Computed values

HSE06 predicts that Sc2Te (space group I4/mmm) (biaxial ε_∥ = -3%, (001) plane) (remark: without LO-TO splitting) has a highest Γ-point phonon frequency of 327 cm^-1.
SevenNet-0 (machine-learned potential) predicts that SrMnRhAs2 (space group F222) has an atomic volume of 20.1 A^3/atom.